- SnReS2Se2 (P3m1), +0.5% biaxial strain in the (0001) plane: PBE+D3(BJ) (0001) out-of-plane strain -0.286 %
- BCSi₄Ti₁₂ (P6̄2m, #189), -0.8% biaxial strain in the (0001) plane: DFT (PBE) (0001) out-of-plane strain 0.605 %
- Mo₃N₄W (P3̄m1, #164), +2% biaxial strain in the (0001) plane: DFT (PBE) (0001) out-of-plane strain -1.113 %
- AlGa₅In₂N₈ (P3m1, #156), -0.8% biaxial strain in the (0001) plane: DFT (PBE) (0001) out-of-plane strain 0.406 %
- Nb₇Ni₆ μ phase, +1% biaxial strain in the (0001) plane: DFT (PBE) (0001) out-of-plane strain -0.768 %
- CuTi (P6̄m2, #187), -2.4% biaxial strain in the (0001) plane: DFT (PBEsol) (0001) out-of-plane strain 1.437 %
- MoN₂V (P6₃/mmc, #194), +0.8% biaxial strain in the (0001) plane: DFT (PBE) (0001) out-of-plane strain -0.336 %
- WS₂ (tungsten disulfide) (P6₃/mmc, #194), +1% biaxial strain in the (0001) plane: PBE+D3(BJ) (0001) out-of-plane strain -0.312 %
- Ge₃N₈Sn₃ (R3, #146), +1.6% biaxial strain in the (0001) plane: DFT (PBE) (0001) out-of-plane strain -0.788 %
- C₃Nb₃Y (P6̄m2, #187), -3% biaxial strain in the (0001) plane: DFT (PBE) (0001) out-of-plane strain 2.411 %
- NbSnTe₄ (P3m1, #156), -0.75% biaxial strain in the (0001) plane: rVV10 (0001) out-of-plane strain 0.598 %
- Ag₂AsIPb (P3m1, #156), -1.5% biaxial strain in the (0001) plane: DFT (PBEsol) (0001) out-of-plane strain 1.738 %
- AlC₂W₃ (P6₃/mmc, #194), +0.75% biaxial strain in the (0001) plane: DFT (LDA) (0001) out-of-plane strain -0.693 %
- B₂HgO₆Sr₂ (R3̄m, #166), -1% biaxial strain in the (0001) plane: DFT (r2SCAN) (0001) out-of-plane strain 0.896 %
- cinnabar-type mercury telluride, +2.25% biaxial strain in the (0001) plane: DFT (PBEsol) (0001) out-of-plane strain -1.977 %
- MoS₂Se₂W (P3m1, #156), -4.5% biaxial strain in the (0001) plane: PBE+D3(BJ) (0001) out-of-plane strain 1.712 %
- In2Ga3As5 (R3m), -0.75% biaxial strain in the (0001) plane: DFT (PBEsol) (0001) out-of-plane strain 0.398 %
- MoTe₄W (P3̄m1, #164), -0.8% biaxial strain in the (0001) plane: rev-vdW-DF2 (0001) out-of-plane strain 0.394 %
- K2BaMgP2O8 (P-3m1), -0.5% biaxial strain in the (0001) plane: DFT (r2SCAN) (0001) out-of-plane strain 0.192 %
- Fe₂Ni₃ (R3̄m, #166), +1.5% biaxial strain in the (0001) plane: DFT (PBEsol) (0001) out-of-plane strain -0.855 %
- As₃Ga₄P (R3m, #160), +0.5% biaxial strain in the (0001) plane: DFT (PBE) (0001) out-of-plane strain -0.208 %
- Pb₅Zr₃Ti₂O₁₅ (PZT 60/40) (R3m, #160), -1.2% biaxial strain in the (0001) plane: DFT (PBE) (0001) out-of-plane strain 0.832 %
- Al₃O₆Sc (P3̄m1, #164), -1% biaxial strain in the (0001) plane: DFT (PBEsol) (0001) out-of-plane strain 0.741 %
- CoO₂Zn (P3m1, #156), -1.2% biaxial strain in the (0001) plane: DFT (PBEsol) (0001) out-of-plane strain 1.217 %
- Mo₂NbReS₈ (P6̄m2, #187), -1.5% biaxial strain in the (0001) plane: PBE+D3(BJ) (0001) out-of-plane strain 0.540 %
- HgSSeZn (R3m, #160), +1% biaxial strain in the (0001) plane: DFT (PBE) (0001) out-of-plane strain -0.709 %
- tetradymite-type Sb₂SeTe₂, -2% biaxial strain in the (0001) plane: PBE+D3(BJ) (0001) out-of-plane strain 2.147 %
- CNTi₂ (R3̄m, #166), +3% biaxial strain in the (0001) plane: DFT (r2SCAN) (0001) out-of-plane strain -1.513 %
- As₂Ga₅Sb₃ (R3m, #160), -2% biaxial strain in the (0001) plane: DFT (PBEsol) (0001) out-of-plane strain 0.990 %
- C₂CdSnTi₄ (P6̄m2, #187), +2.4% biaxial strain in the (0001) plane: DFT (LDA) (0001) out-of-plane strain -1.227 %
- Ga₂InO₆Sc (R3, #146), -0.75% biaxial strain in the (0001) plane: DFT (r2SCAN) (0001) out-of-plane strain 0.648 %
- FePdSi4 (R-3m), -2.25% biaxial strain in the (0001) plane: DFT (r2SCAN) (0001) out-of-plane strain 1.653 %